Simulation summary

When Bi1 C1 Hf2 in R-3m, No. 166 is calculated with r2SCAN, intrinsic part, bands filled at 300 K, the SHC for spin along the spin-current direction (r2SCAN) is 97 ħ/e S/cm and the spin Hall conductivity (r2SCAN) is -417 ħ/e S/cm.

We ran r2SCAN, intrinsic part, bands filled at 300 K on Bi13As2 in P-3m1 and found that its SHC for spin along the spin-current direction (r2SCAN) is 214 ħ/e S/cm and its spin Hall conductivity (r2SCAN) is 891 ħ/e S/cm.

We ran r2SCAN, intrinsic part, bands filled at 300 K on Os1 Pt2 in P-3m1, No. 164 and found that its SHC for spin along the spin-current direction (r2SCAN) is 226 ħ/e S/cm and its spin Hall conductivity (r2SCAN) is 585 ħ/e S/cm.

When Bi2 In1 O5 in Pnma, No. 62 is calculated with r2SCAN, intrinsic part, bands filled at 300 K, the SHC for spin along the spin-current direction (r2SCAN) is 6 ħ/e S/cm and the spin Hall conductivity (r2SCAN) is 15 ħ/e S/cm.

We ran r2SCAN, intrinsic part, bands filled at 300 K on Tl2In in Immm and found that its SHC for spin along the spin-current direction (r2SCAN) is 151 ħ/e S/cm and its spin Hall conductivity (r2SCAN) is -513 ħ/e S/cm.

When PaGeTe in I4/mmm is calculated with r2SCAN, intrinsic part, bands filled at 300 K (remark: without its moments), the SHC for spin along the spin-current direction (r2SCAN) is 169 ħ/e S/cm and the spin Hall conductivity (r2SCAN) is -278 ħ/e S/cm.

When C1 Ga2 Nb4 in Fd-3m, No. 227 is calculated with r2SCAN, intrinsic part, bands filled at 300 K, the SHC for spin along the spin-current direction (r2SCAN) is 0 ħ/e S/cm and the spin Hall conductivity (r2SCAN) is -526 ħ/e S/cm.

When B1 Ir2 in P21/m, No. 11 is calculated with r2SCAN, intrinsic part, bands filled at 300 K, the SHC for spin along the spin-current direction (r2SCAN) is 90 ħ/e S/cm and the spin Hall conductivity (r2SCAN) is -1 ħ/e S/cm.

We ran r2SCAN, intrinsic part, bands filled at 300 K on Ω-U2Mo and found that its SHC for spin along the spin-current direction (r2SCAN) is 1258 ħ/e S/cm and its spin Hall conductivity (r2SCAN) is -1487 ħ/e S/cm.

When NiPt3Si4 in P21/m is calculated with r2SCAN, intrinsic part, bands filled at 300 K, the SHC for spin along the spin-current direction (r2SCAN) is 147 ħ/e S/cm and the spin Hall conductivity (r2SCAN) is 94 ħ/e S/cm.

When Pt3In2Sb in P212121 is calculated with r2SCAN, intrinsic part, bands filled at 300 K, the SHC for spin along the spin-current direction (r2SCAN) is 176 ħ/e S/cm and the spin Hall conductivity (r2SCAN) is 475 ħ/e S/cm.

When Bi13 Sb2 in P-3m1, No. 164 is calculated with r2SCAN, intrinsic part, bands filled at 300 K, the SHC for spin along the spin-current direction (r2SCAN) is 160 ħ/e S/cm and the spin Hall conductivity (r2SCAN) is 805 ħ/e S/cm.

When NaAu2Tl in Cmcm is calculated with r2SCAN, intrinsic part, bands filled at 300 K, the SHC for spin along the spin-current direction (r2SCAN) is 83 ħ/e S/cm and the spin Hall conductivity (r2SCAN) is 66 ħ/e S/cm.

When C2 Hf1 Nb2 in Immm, No. 71 is calculated with r2SCAN, intrinsic part, bands filled at 300 K, the SHC for spin along the spin-current direction (r2SCAN) is 273 ħ/e S/cm and the spin Hall conductivity (r2SCAN) is -569 ħ/e S/cm.